formula & space group & system & functional & remark & result \\
\hline
osmium ditelluride (OsTe$_{2}$) & - & (010) film, roughly 13 Å in thickness, outermost Te sites occupied by S & DFT (LDA) & - & density of states within about 0.2 eV of the Fermi level 0.458 states/eV per atom \\
tetragonal Ta$_{8}$Pt & I4/mmm, no. 139 & - & DFT (r2SCAN) & - & density of states within about 0.2 eV of the Fermi level 0.672 states/eV per atom \\
SrMgAuAg & R3m & - & hybrid DFT (HSE06) & - & density of states within about 0.2 eV of the Fermi level 0.389 states/eV per atom; mean Fermi velocity 8.832 10⁵ m/s \\
tetragonal TiAu$_{3}$Zn$_{2}$ & P4/mmm, no. 123 & - & hybrid DFT (HSE06) & - & density of states within about 0.2 eV of the Fermi level 0.339 states/eV per atom; spin polarisation near the Fermi level 3.41 %; largest spin moment on one atom 1.012 μB \\
monoclinic Hf$_{2}$PtAu & P2$_{1}$/m, no. 11 & - & r2SCAN-L & - & density of states within about 0.2 eV of the Fermi level 0.600 states/eV per atom \\
orthorhombic CaNbBi$_{2}$O$_{8}$ & Cmmm, no. 65 & (010) face, d$_{slab}$ = 7.1 Å & hybrid DFT (HSE06) & - & density of states within about 0.2 eV of the Fermi level 0.150 states/eV per atom \\
Y$_{2}$Mo$_{2}$Ge$_{2}$C & - & (100) film, thickness ≈ 9 Å, indices referred to the ordered cell, Nb substituted for the outermost Mo & BEEF-vdW & - & density of states within about 0.2 eV of the Fermi level 0.645 states/eV per atom \\
orthorhombic Ti$_{5}$Ru$_{6}$As & Immm, no. 71 & (001) face, d$_{slab}$ = 12.9 Å & DFT (r2SCAN) & - & density of states within about 0.2 eV of the Fermi level 0.591 states/eV per atom \\
tetragonal CoAgAl & I4mm, no. 107 & (100) face, d$_{slab}$ = 8.7 Å & EV93 & - & density of states within about 0.2 eV of the Fermi level 0.623 states/eV per atom; spin polarisation near the Fermi level -35.36 %; largest spin moment on one atom 1.703 μB \\
tetragonal V$_{2}$MoAu & P4/mmm, no. 123 & (110) face, d$_{slab}$ = 8.8 Å & hybrid DFT (HSE06) & - & density of states within about 0.2 eV of the Fermi level 0.696 states/eV per atom \\
tetragonal AgIn$_{5}$Sb & I4mm, no. 107 & (100) face, d$_{slab}$ = 4.9 Å & DFT (r2SCAN) & doubtful & density of states within about 0.2 eV of the Fermi level 0.401 states/eV per atom \\
Zr2NiP2 & P63/mmc & (10-10) surface, 6.5 Å film & DFT (LDA) & doubtful & density of states within about 0.2 eV of the Fermi level 0.468 states/eV per atom \\
tetragonal Sc$_{5}$Sb$_{4}$S & I4/mmm, no. 139 & (001) face, d$_{slab}$ = 14.2 Å & HSE03 & - & density of states within about 0.2 eV of the Fermi level 0.203 states/eV per atom \\
trigonal Ru$_{3}$Co$_{2}$Ni & P3m1, no. 156 & (11$\bar{2}$0) face, d$_{slab}$ = 5.3 Å & DFT (LDA) & - & density of states within about 0.2 eV of the Fermi level 1.442 states/eV per atom; spin polarisation near the Fermi level -28.73 %; largest spin moment on one atom 1.818 μB \\
monoclinic Ba$_{4}$Sr$_{2}$Ca$_{3}$ & C2/m, no. 12 & (010) face, d$_{slab}$ = 4.7 Å & DFT-PBEsol & doubtful & density of states within about 0.2 eV of the Fermi level 2.075 states/eV per atom \\
NbPd2 & I4/mmm & - & mBEEF & - & density of states within about 0.2 eV of the Fermi level 0.532 states/eV per atom; mean Fermi velocity 4.049 10⁵ m/s \\
cubic BaIr$_{2}$ & P4$_{3}$32, no. 212 & (001) face, d$_{slab}$ = 10.0 Å & TASK & - & density of states within about 0.2 eV of the Fermi level 0.549 states/eV per atom \\
orthorhombic RuIrCo$_{4}$ & Amm2, no. 38 & (010) face, d$_{slab}$ = 3.9 Å & DFT-PBEsol & - & density of states within about 0.2 eV of the Fermi level 1.347 states/eV per atom; spin polarisation near the Fermi level -39.17 %; largest spin moment on one atom 1.875 μB \\
tetragonal La$_{2}$Rh$_{2}$Pd & P4/mbm, no. 127 & (100) face, d$_{slab}$ = 11.0 Å & EV93 & - & density of states within about 0.2 eV of the Fermi level 0.398 states/eV per atom \\
BaAu2GaSi & P4/nmm & (100) surface, 6.8 Å film & DFT (r2SCAN) & - & density of states within about 0.2 eV of the Fermi level 0.596 states/eV per atom \\
orthorhombic Ta$_{5}$Ru & Cmmm, no. 65 & (010) face, d$_{slab}$ = 6.8 Å & WC & - & density of states within about 0.2 eV of the Fermi level 1.069 states/eV per atom \\
YHfSb & - & (100) film, about 8 Å thick (on the ordered crystal's own axes), with Sc for the outermost Y & hybrid DFT (HSE06) & - & density of states within about 0.2 eV of the Fermi level 0.960 states/eV per atom \\
AgCu$_{3}$ & - & (110) film, ~8 Å slab cut parallel to {100} of the cubic parent structure, with Pt occupying the outermost Ag sites & SOGGA & doubtful & density of states within about 0.2 eV of the Fermi level 0.294 states/eV per atom \\
tetragonal TaRu$_{5}$Si$_{4}$ & P4/mmm, no. 123 & (110) face, d$_{slab}$ = 6.2 Å & DFT-PBEsol & - & density of states within about 0.2 eV of the Fermi level 0.470 states/eV per atom \\